Calculated properties

PBEsol run on La3Ru2Zn9 [C2/m, no. 12], neutral interstitial O, periodic cell with 28 atoms finished: density of electronic states g(E) within roughly 0.4 eV on either side of the Fermi level = 0.556 states/eV per atom
HSE06 run on pyrochlore Y2Ir2O7, Ir-site Sb, substituted fraction x = 1/8 finished: density of electronic states g(E) within roughly 0.4 eV on either side of the Fermi level = 0.159 states/eV per atom
BLYP run on La2Pt4AlSi3 [C222], Pb substituting for Si (4-fold site), 1 in 9 finished: density of electronic states g(E) within roughly 0.4 eV on either side of the Fermi level = 0.526 states/eV per atom
r2SCAN+SOC run on BaLa5Sb6 [C2/m, no. 12], La-site K (site 3 of 3), substituted fraction x = 1/15 finished: density of electronic states g(E) within roughly 0.4 eV on either side of the Fermi level = 0.536 states/eV per atom
HSE06 run on HfZr2Ga2 [P4/mbm, no. 127], Ga-site Al, substituted fraction x = 1/12 finished: density of electronic states g(E) within roughly 0.4 eV on either side of the Fermi level = 0.823 states/eV per atom
HISS run on PtPdNi2Si2 [P4mm, no. 99] finished: density of electronic states g(E) within roughly 0.4 eV on either side of the Fermi level = 0.111 states/eV per atom
BLYP run on TiTaCu [P4/nmm] finished: density of electronic states g(E) within roughly 0.4 eV on either side of the Fermi level = 0.913 states/eV per atom
optB88-vdW run on Y2AuZn [P4/mmm, no. 123], Au-site Cd, substituted fraction x = 1/8 finished: density of electronic states g(E) within roughly 0.4 eV on either side of the Fermi level = 0.788 states/eV per atom
PBEsol run on VRuMo2O10 [P4, no. 75], neutral O vacancy (next to 2 Ru), periodic cell with 28 atoms finished: density of electronic states g(E) within roughly 0.4 eV on either side of the Fermi level = 0.334 states/eV per atom, near-EF spin polarization = 35.71 %, total spin moment ms of the cell = 2.767 Bohr magnetons, maximum local spin moment = 0.508 Bohr magnetons
vdW-DF3-opt1 run on ZrTi2MoN2 [P2/m, no. 10], N-site C (next to 4 Ti and 2 Zr), substituted fraction x = 1/8 finished: density of electronic states g(E) within roughly 0.4 eV on either side of the Fermi level = 0.562 states/eV per atom
HSE06 run on Sc2SnAs [R-3m, no. 166], neutral Sc-on-Sn antisite, periodic cell with 28 atoms finished: density of electronic states g(E) within roughly 0.4 eV on either side of the Fermi level = 0.426 states/eV per atom
HSE06 run on GdH3 [P-3c1], neutral H vacancy (12-fold site), 24-atom cell finished: density of electronic states g(E) within roughly 0.4 eV on either side of the Fermi level = 0.028 states/eV per atom, total spin moment ms of the cell = 43 Bohr magnetons, maximum local spin moment = 6.957 Bohr magnetons
HSE06 run on RhP3 [Im-3, no. 204] finished: density of electronic states g(E) within roughly 0.4 eV on either side of the Fermi level = 0.099 states/eV per atom
optB88-vdW run on YNbSn [P4/nmm] finished: density of electronic states g(E) within roughly 0.4 eV on either side of the Fermi level = 0.840 states/eV per atom
r2SCAN-L run on Sc7CBr12 [R3, no. 146], Br-site Se (site 3 of 4), substituted fraction x = 1/24 finished: density of electronic states g(E) within roughly 0.4 eV on either side of the Fermi level = 0.428 states/eV per atom
r2SCAN+rVV10 run on MnAgAl2 [P4/mmm], neutral Mn-on-Ag antisite, 32-atom cell finished: density of electronic states g(E) within roughly 0.4 eV on either side of the Fermi level = 0.390 states/eV per atom, near-EF spin polarization = -20.54 %, total spin moment ms of the cell = 27.12 Bohr magnetons, maximum local spin moment = 3.803 Bohr magnetons
N12 run on Ti3NbPt12 [P4/mmm, no. 123], neutral Ti-on-Pt antisite (site 2 of 5), periodic cell with 32 atoms finished: density of electronic states g(E) within roughly 0.4 eV on either side of the Fermi level = 0.797 states/eV per atom
HISS run on Ti4Ta3NbC8 [P-1, no. 2] finished: density of electronic states g(E) within roughly 0.4 eV on either side of the Fermi level = 0.229 states/eV per atom
PBEsol run on In3AlN2As2 [Pm, no. 6], neutral As-on-Al antisite (4-fold site), periodic cell with 32 atoms finished: density of electronic states g(E) within roughly 0.4 eV on either side of the Fermi level = 0.107 states/eV per atom
r2SCAN run on Sc4In2O [I4/mmm, no. 139] finished: density of electronic states g(E) within roughly 0.4 eV on either side of the Fermi level = 0.546 states/eV per atom
r2SCAN+SOC run on Ta2CS2, 2D slab finished: density of electronic states g(E) within roughly 0.4 eV on either side of the Fermi level = 0.255 states/eV per atom
vdW-DF3-opt1 run on V8Au2AlSiB4 [Imm2, no. 44] finished: density of electronic states g(E) within roughly 0.4 eV on either side of the Fermi level = 0.559 states/eV per atom
optB88-vdW run on BaMgCu2Si2 [P-3m1, no. 164] finished: density of electronic states g(E) within roughly 0.4 eV on either side of the Fermi level = 0.472 states/eV per atom
rev-vdW-DF2 run on Ta2NbMoSe8 [P-6m2, no. 187] finished: density of electronic states g(E) within roughly 0.4 eV on either side of the Fermi level = 0.548 states/eV per atom